{"formula": "CaTiCl₆", "sg": "R-3", "xc": "r2SCAN+U+rVV10", "formation energy [eV per atom]": -2.06}
{"formula": "NiPtO2", "sg": "R-3m", "xc": "r2SCAN+U, with independent particles", "film's extinction coefficient k at 365 nm": 1.51, "film's refractive index n at 365 nm": 2.34}
{"formula": "ErGa₃", "sg": "Pm-3m", "xc": "anisotropic Eliashberg theory in PBEsol", "superconducting temperature by anisotropic Eliashberg theory [K]": 1.8}
{"formula": "Ba₅Bi₆O₁₈", "sg": "P1", "xc": "DFT (r2SCAN)", "density [g/cm³]": 8.04, "energy above competing phases [meV/atom]": 19, "cohesive energy [eV/atom]": 4.41, "states at Fermi level [per eV per atom]": 0.06}
{"formula": "NaMg₄V₃O₁₂", "sg": "I-42d", "case": "(1 0 2) slab", "xc": "DFT (r2SCAN)", "ionization potential [eV]": 6.32}
{"formula": "CsTiBO₄", "sg": "P6₃mc", "xc": "DFT (r2SCAN)", "net magnetic moment [μB per atom]": 0.00}
{"formula": "Sc17CO6N10", "sg": "C2/m", "xc": "DFT (r2SCAN)", "ratio of the second-greatest to the greatest of the three principal plasma energies": 0.86, "share of sunlight that a flat surface absorbs [%]": 45, "transmittance of daylight through a film 200 nm thick [%]": 24, "reflectance at 555 nm [%]": 5, "contrast of the reflectance between polarisations at 555 nm [points]": 3}
{"formula": "CuCdBeGaTe₄", "sg": "I-4", "xc": "r2SCAN+rVV10", "shear modulus [GPa]": 26, "Young's modulus [GPa]": 67}
{"formula": "AcP", "sg": "Fm-3m", "case": "temperature: 300", "xc": "r2SCAN+rVV10", "lattice thermal conductivity along c at 300 K by the Boltzmann equation in r2SCAN [W/(m K)]": 12.68}
{"formula": "Zn₂Sc₂O₅", "sg": "R3m", "xc": "DFT (r2SCAN)", "electronic permittivity by r2SCAN": 4.10}
{"formula": "MgCu₃", "sg": "Pm-3m", "xc": "DFT (r2SCAN)", "formation energy [eV per atom]": -0.02}
{"formula": "CaY₂Bi₂HfO₄", "sg": "Amm2", "xc": "DFT (r2SCAN)", "volume [Å³ per atom]": 19.5}